Computed values

With HSE, we obtain for an adatom of Ni on free-standing monolayer SnS (puckered) (remark: the same atoms are lower as another defect; not checked against measurements) a binding energy of the free neutral atom to the sheet (positive if bound) of 2.30 eV.